Calculated properties

When RhIrBa2Sr2O8 (Amm2, orthorhombic) is calculated with DFT (PBE) (remark: doubtful), the V/N is 15.0 Å^3/atom. We ran MACE-MPA-0 (machine-learned potential) on Cu2SeO5 (C2/m) and found that its V/N is 13.4 Å^3/atom.